Calculated properties

* Sc4Sb3AsSe8Te4 (R3m): DFT-LDA electron effective mass 0.42 electron masses
* MgGeSn2O6 (R3): PBEsol+U electron effective mass 0.80 electron masses
* HfZrSeS5 (Pm): rev-vdW-DF2 electron effective mass 0.30 electron masses
* BiSb3Se4Te2 (Pm), two-dimensional (2D) nanosheet, 2 layers: PBE+D3(BJ) electron effective mass 0.10 electron masses
* Mo4Te3SSe4, two-dimensional (2D) nanosheet: GLLB-SC electron effective mass 0.59 electron masses
* Al2InGaN4 (Cm): r2SCAN meta-GGA electron effective mass 0.22 electron masses
* Mg2Pt3O8 (R-3m): DFT (PBEsol) electron effective mass 0.88 electron masses
* Bi4SeS4Te (Cm): PBE+D3(BJ) electron effective mass 0.19 electron masses